Calculated properties

Task: estimate the SOGGA result for ordered CsPbBr1.5Cl1.5 [Cm].
Answer: cell volume per atom 34.8 Å^3/atom